tetragonal LaAg$_2$Al$_2$ (space group I4/mmm, tetragonal), (110) in-plane biaxial strain of -0.75% | r2SCAN | DOS near E$_F$ (about ±0.2 eV): 0.543 states/eV per atom | energy relative to the unstrained structure: 0.804 meV atom⁻¹ | mean in-plane stress (negative in compression): -0.843 GPa
trigonal Nb$_2$W$_3$C$_2$N$_3$ (space group P3m1, trigonal) | PET-OMAD-S (machine-learned potential) | elastic modulus C$_{44}$: 177.9 GPa | ν (Hill average): 0.261 | polycrystalline P-wave velocity: 6.781 km s⁻¹ | polycrystalline transverse sound velocity: 3.854 km s⁻¹ | elastic-constant Debye temperature T$_D$: 583.4 K
orthorhombic yttrium orthoaluminate (YAlO$_3$) (space group Imma, orthorhombic), -3% axial strain along [100] at fixed cross-section | HSE06 | calculated lowest direct band-gap energy E$_{dir}$: 6.019 eV
tetragonal Sr$_2$ScO$_4$ (space group I4/mmm, tetragonal) | r2SCAN | calculated VBM–CBM gap: 0.00 eV
rhombohedral CaPtBr$_6$ (space group R$\bar{3}$, rhombohedral) | PET-OMat-S (machine-learned potential) | lowest zone-center optical phonon frequency (negative if imaginary): 57.11 1/cm
tetragonal MoCu$_2$Ni (space group P4/mmm, tetragonal), same cell size and shape as MoRu$_2$Ni | BLYP | DOS near E$_F$ (about ±0.2 eV): 1.337 states/eV per atom | Fermi-surface average of v$_F$: 2.176 10⁵ m/s | spin polarization ratio near the Fermi energy: -23.65 % | largest atomic spin magnetic moment: 1.060 Bohr magnetons
C7Si (space group R3m) | AM05 | calculated VBM–CBM gap: 1.02 eV
orthorhombic Mo$_2$Sn$_3$Ge (space group Fmm2, orthorhombic) | HSEsol | calculated VBM–CBM gap: 0.00 eV
monoclinic Y$_6$InGa$_2$P$_3$ (space group C2/m, monoclinic) | LDA | DOS near E$_F$ (about ±0.4 eV): 0.492 states/eV per atom
MgSnF6 (space group C2/m) | PBEsol | electron effective mass m*: 0.65 m0
tetragonal Hf$_2$C (space group P4$_2$/mnm, tetragonal) | SCAN | calculated VBM–CBM gap: 0.00 eV
YAg2Zn2 (space group I4/mmm), +2.4% biaxial strain in the (110) plane, other dimensions held | HSE06 | DOS near E$_F$ (about ±0.2 eV): 0.461 states/eV per atom | energy relative to the unstrained structure: 12.14 meV atom⁻¹ | mean in-plane stress (negative in compression): 3.815 GPa